YC (space group P6_3/mmc) / SOGGA11 / mean atomic volume: 16.7 A^3/atom
Ni2InBi (space group P4mm) / PET-OMat-S (machine-learned potential) / mean atomic volume: 18.2 A^3/atom
TaWCu2Rh2 (space group Imm2) / r2SCAN+SOC / mean atomic volume: 14.0 A^3/atom
Ag4CuNiSn2 (space group Pm), +1% uniaxial strain along [100] / PBEsol / density of states within about 0.2 eV of the Fermi energy: 0.361 states/eV per atom
TiAu3 (space group Pm-3m) / EAM (force field) / mean atomic volume: 17.5 A^3/atom
NaB6C (space group Amm2), +3% biaxial strain in the (001) plane, other dimensions held / HSE06 / theoretical minimum direct band gap: 2.504 eV / hole effective mass (harmonic mean over directions): 0.426 m_e / elastic strain energy: 20.52 meV per atom / half-trace of the in-plane stress tensor (compression negative): 13.09 GPa
Ni2W2Si3Ge (space group P4mm) / r2SCAN+SOC / density of states within about 0.2 eV of the Fermi energy: 0.684 states/eV per atom
TaCo2Ga (space group P4/mmm) / PET-OMat-S (machine-learned potential) / elastic stiffness coefficient c44: 84.67 GPa / Poisson's ratio (Voigt–Reuss–Hill average): 0.342 / v_L (polycrystal): 4.821 km s⁻¹ / isotropic aggregate V_S: 2.364 km s⁻¹ / Debye temperature from elastic constants: 333.1 K